With DFT-PBE, we obtain for HfTiNi2Si4 (Pm) (+1% uniaxial strain along [100]) a N(E) within ~0.2 eV of EF of 0.570 states/eV per atom, a strain-induced change in total energy of 0.666 meV per atom and a uniaxial stress (tension positive) of 1.779 GPa.
Calculations on trigonal In4Te2SeS (P3m1) with HSE06@PBE yield a calculated electronic band gap of 0.47 eV.